Computed values

an extra Sr atom in porous organosilicate glass (SiCOH) with two methyl groups to three Si, charge 0, mean over cells' lowest sites; PBEsol on r²SCAN geometries (remark: not checked against measurements; the glass is a bond-switching model); E_sol (ref. bulk Sr) 0.00 eV; solution energy referenced to the isolated Sr atom -1.81 eV
elementary step RhF* → Rh* + F* on Rh(111) in the presence of 11.9 preadsorbed Zn* per nm², simulation cell of 1.01 nm² in the surface plane; RPBE//rev-vdW-DF2 (remark: the surface itself rearranges; the layer rearranges into a higher form than its reference, and a lower one may exist); reverse activation barrier from the separately adsorbed products 0.31 eV
gas-phase dissociative ionization e⁻ + Si(GeH3)(NMe2)3 → Si(NMe2)3⁺ + GeH3 + 2 e⁻; r²SCAN-D4//ωB97X-D3(BJ) (remark: not checked against measurements); thermodynamic threshold (T = 0 K) 7.98 eV
reaction MoH2Cp2* + O* → MoH2(Cp)* + cyclo[CH(O)CHCHCHCH]* on Mo(110) precovered with 11.4 O per nm², simulation cell of 1.75 nm² in the surface plane; harmonic transition-state theory on RPBE//rev-vdW-DF2 (remark: an adsorbate's ring lies on the surface, and has nearly left its metal; the layer rearranges into a lower form than its reference; the layer has a lower arrangement that the search missed; the barrier may be far too high, as the path may not begin at the reactant's lowest pose; the barrier may be too low, as DFT didn't follow the whole path; DFT didn't follow the whole path; may be too fast, as any rise to the separated fragments isn't counted); log₁₀(k_1/s⁻¹), forward step, per site with θ = 1 for each adsorbed reactant, T = 200 °C -6.5; log₁₀(k_1/s⁻¹), forward step, per site with θ = 1 for each adsorbed reactant, T = 300 °C -3.0; log₁₀(k_1/s⁻¹), forward step, per site with θ = 1 for each adsorbed reactant, T = 400 °C -0.6
In-Ga-Zn oxide (amorphous, 1:3:6 metal atomic ratio), Zn atom (bonded to 4 O; to 5 O without the defect; 3.28 Å from the defect) at interstitial H (charge +1; as a hydroxyl; nearest metals Ga at 2.4 Å, Zn at 2.6 Å, Zn at 2.6 Å, Ga at 2.8 Å and Zn at 3.1 Å); HSE06 on r²SCAN geometries (remark: such values missed their lab check; a learned potential made the glass); ⁶⁷Zn NMR quadrupolar coupling parameter C_Q 36.6 MHz
MgAl₂O₄ glass, reaction Al-O + HF → Al-F + H-O of one molecule with one Al-O bond, at one 1.76 Å bond picked for a low transition state, with the attacked Al bonded to 4 O, and the leaving O to 2 Al and 1 Mg at angles of 109° and 151° to the bond, at the transition state; r²SCAN+rVV10 (remark: a learned potential made the glass; other bonds change too; the attacked bond doesn't fully break; a higher saddle may lie on the way); d(Al–O) between the attacked and leaving atoms 1.88 angstrom; r(Al_attacked–F_molecule) 2.43 angstrom; distance between the attacking molecule's fluorine and the transferring hydrogen 1.36 angstrom; interatomic distance between the departing O and the migrating H 1.06 angstrom
zirconium boride [P6/mmm], AlB₂-type crystal, [0001] tensile test, cell otherwise free to relax; DFT (PBEsol) (remark: not checked against measurements); engineering strain at the peak of the tensile stress–strain curve 32.5 %
In-Ga-Zn oxide (amorphous, 2:1:2 metal atomic ratio), Ga atom (bonded to 4 O; 3.36 Å from the defect) at an O vacancy (charge 0; the missing O was bonded to 2 Ga and 1 Zn; nearest metals Ga at 1.3 Å, Zn at 1.9 Å, Ga at 2.7 Å, Zn at 2.8 Å and In at 3.4 Å); HSE06 on r²SCAN geometries (remark: such values missed their lab check; a learned potential made the glass; includes a lasting rearrangement of the glass); quadrupole interaction constant C_Q of the ⁷¹Ga nucleus -19.5 MHz
Ta-doped rutile GeO₂ (P42/mnm) with 4.17% of the Ge sites substituted (1.5×10²¹ cm⁻³), neutral dopants in a periodic supercell, undoped r2SCAN lattice parameters, without SOC; r2SCAN meta-GGA (remark: not checked against measurements; dopant states pin the Fermi level, so the carrier count is an estimate); mean energy of the second-lowest minority-spin Ta d level in the conduction band relative to the VBM 5.29 eV; band bottom of the second-lowest minority spin Ta d resonance in the conduction band relative to E_V 5.17 eV; second-lowest minority-spin Ta-d level in the conduction band, top edge vs. VBM 5.41 eV; occupation of the second-lowest Ta-d state within the conduction band (minority-spin channel) 0.0 %; share of the second-lowest minority-spin Ta d level in the conduction band residing on Ta 66 %
aluminium nitride [F4̄3m], pure shear stress on the (111) plane in the [1̄1̄2] direction; r2SCAN meta-GGA (remark: past the first instability in r2SCAN); elastic strain energy per atom at a shear strain of 21% 173.3 meV per atom; elastic strain energy per atom at a shear strain of 24.5% 240.6 meV per atom; elastic strain energy per atom at a shear strain of 28% 317.3 meV per atom; elastic strain energy per atom at a shear strain of 31.5% 401.2 meV per atom; elastic strain energy per atom at a shear strain of 35% 489.4 meV per atom; elastic strain energy per atom at a shear strain of 38.5% 577.5 meV per atom
beta-trisilicon tetranitride, Ge_Si–Mg_Si, charge -1, spin 1/2, about Cs symmetry, nucleus: Ge with 4 N at 1.81 to 1.82 Å, part of the defect, 1.82 Å from the atom with the most spin; PBEsol on HSE06 geometries (remark: the isotropic part lacks core polarization); isotropic ⁷³Ge hyperfine constant 11.7 MHz; ⁷³Ge dipolar hyperfine constant T (A∥ = a_iso + 2T) 0.39 MHz
hafnium zirconate [Pc], C_O–Hᵢ, O site, 2 Hf + 2 Zr neighbours at a mean 2.19 Å, net moment 1 μB at charge -2 and 0 μB at charge -3, metastable form at charge -2; HISS (remark: one charge is never the lowest (negative U); the host also self-traps holes; such values missed their lab check); 0 K emission peak width (FWHM) for capture of a VBM hole by the -3 charge state 0.51 eV